Computed values

cesium niobium nitride CsNbN2 (Fd-3m, no. 227), temperature: 600, bands: hse06, doping: 21; r2SCAN's bands fitted to HSE06's (with spin-orbit coupling); band gap of the bands used, in HSE06 with spin-orbit coupling, negative for an overlap: 2.58 eV
Ca3NbON3 (R3m), temperature: 600, bands: hse06, doping: 21; r2SCAN's bands fitted to HSE06's (with spin-orbit coupling); band gap of the bands used, in HSE06 with spin-orbit coupling, negative for an overlap: 2.93 eV
thallium yttrium telluride TlYTe2 (R-3m, no. 166), temperature: 600, bands: hse06, doping: 20; r2SCAN's bands fitted to HSE06's (with spin-orbit coupling); band gap of the bands used, in HSE06 with spin-orbit coupling, negative for an overlap: 0.88 eV
niobium chloride NbCl5 (C2/m, no. 12), temperature: 300, bands: hse06, doping: 19; r2SCAN's bands fitted to HSE06's (with spin-orbit coupling); band gap of the bands used, in HSE06 with spin-orbit coupling, negative for an overlap: 3.27 eV
thallium palladium sulfide Tl2Pd3S4 (Fmmm, no. 69); r2SCAN's bands fitted to HSE06's (with spin-orbit coupling); band gap of the bands used, in HSE06 with spin-orbit coupling, negative for an overlap: 1.24 eV
potassium sodium copper antimonide KNa2Cu3Sb2 (R-3m, no. 166), temperature: 600, bands: hse06, doping: 20; r2SCAN's bands fitted to HSE06's (with spin-orbit coupling); band gap of the bands used, in HSE06 with spin-orbit coupling, negative for an overlap: 1.03 eV